crystal & space group & system & method & volume [Å³/atom] \\
\hline
BaLaCuO4 & I4mm & - & MACE-MPA-0 (machine-learned potential) & 14.7 \\
CdIr$_{9}$Mg$_{2}$ & Imm2 & - & MACE-MPA-0 (machine-learned potential) & 14.9 \\
MgPd$_{2}$Sc$_{3}$ & P4/mmm & - & DFT-r2SCAN & 19.5 \\
BeSTeZn & R3m & -0.8% uniaxial strain along [0001] & DFT-PBEsol & 20.8 \\
CaLi$_{2}$Pt & P4/mmm & - & DFT-PBEsol & 18.8 \\
ordered CdS$_{0.5}$Se$_{0.5}$ & R3m & -3% biaxial strain in the (0001) plane & DFT-PBEsol & 25.6 \\
Ca$_{2}$S$_{3}$Sn & P$\bar{3}$m1 & - & DFT-PBEsol & 23.1 \\
Ba$_{2}$MgSb$_{2}$ & Cmc2$_{1}$ & - & DFT-PBEsol & 37.1 \\
Ga$_{2}$PdRh$_{3}$ & P2/m & - & SevenNet-l3i5 (machine-learned potential) & 14.3 \\
Ge$_{5}$Sn & P3m1 & - & DFT (LDA) & 23.7 \\
RuSi & Immm & - & DFT-HSE06 & 13.1 \\
Nb$_{2}$VZr & Imm2 & - & MACE-MPA-0 (machine-learned potential) & 18.2 \\
OTeZr & P4/nmm & - & DFT-r2SCAN & 20.7 \\
Cu$_{2}$LaO$_{4}$Y & P$\bar{3}$m1 & 1 + 1 superlattice & DFT-PBEsol & 16.4 \\
AlFeNiTi & F$\bar{4}$3m & +3% biaxial strain in the (001) plane & DFT (LDA) & 12.1 \\
BeZn2SeTe2 & P3m1 & - & DFT-PBEsol & 24.1 \\
Cu$_{2}$MgPd$_{3}$ & P$\bar{3}$m1 & - & PET-OMat-S (machine-learned potential) & 14.3 \\
Ga$_{3}$NP$_{2}$ & Imm2 & +1.6% biaxial strain in the (001) plane & DFT-PBEsol & 17.0 \\
ordered In$_{0.25}$Ga$_{0.5}$Al$_{0.25}$P & Pmm2 & - & GFN1-xTB (tight binding) & 22.9 \\
C$_{3}$Hf$_{2}$NNb$_{2}$ & Pmmm & - & DFT-r2SCAN & 11.7 \\
NaIr2 & Fd-3m & - & DFT-r2SCAN & 16.8 \\
ScNbRh4 & F-43m & - & DFT-PBEsol & 15.5 \\
ZrS2 & R-3m & -3% biaxial strain in the (0001) plane & MACE-MPA-0+D3(BJ) (machine-learned potential) & 21.7 \\
CaIr$_{2}$Zr & P4/mmm & - & optB88-vdW & 19.1 \\
ordered Cs$_{0.25}$K$_{0.25}$Rb$_{0.5}$MgAs & I4mm & - & AM05 & 29.0 \\
Sn2Pb3Se2Te3 & R3m & -2.4% uniaxial strain along [1-100] & MACE-MPA-0 (machine-learned potential) & 32.1 \\
BiSc$_{3}$SeTe$_{5}$ & Cm & - & r2SCAN+rVV10 & 30.3 \\
IrSnTe & P2$_{1}$/c & - & DFT-r2SCAN & 22.7 \\
SiSTe & R-3m & -1.5% biaxial strain in the (0001) plane & r2SCAN+D3(BJ) & 22.0 \\
ordered ZrHf$_{1.5}$Ti$_{0.5}$O & Imm2 & - & vdW-DF2 & 17.8 \\
La$_{2}$Pd$_{3}$RhTi$_{4}$ & Amm2 & - & DFT-HSE06 & 20.5 \\
Al7P2As3Sb2 & R3m & - & DFT-r2SCAN & 23.9 \\